Computed values

tetragonal B1 Ni6 P2(103) surface (I4/mmm) by r2SCAN meta-GGA -> H₂O adsorption energy (r2SCAN) -0.46 eV, NH₃ adsorption energy (r2SCAN) -0.88 eV, r²SCAN relative adsorption energy ΔΔE_ads(H₂O − NH₃) 0.43 eV
cubic Ag27 Al4 Ni1(111) surface (Pm3̄m), slab: large by r2SCAN meta-GGA -> H₂O adsorption energy (r2SCAN) -0.47 eV, NH₃ adsorption energy (r2SCAN) -0.93 eV, r²SCAN relative adsorption energy ΔΔE_ads(H₂O − NH₃) 0.46 eV
hexagonal B2 Mo1 (P6₃/mmc), slab: large by r2SCAN meta-GGA -> H₂O adsorption energy (r2SCAN) -0.78 eV, r²SCAN relative adsorption energy ΔΔE_ads(H₂O − NH₃) 0.49 eV
Ni2Si (Pnma), (210) surface, slab: large by r2SCAN meta-GGA -> H₂O adsorption energy (r2SCAN) -0.46 eV, NH₃ adsorption energy (r2SCAN) -0.92 eV, r²SCAN relative adsorption energy ΔΔE_ads(H₂O − NH₃) 0.46 eV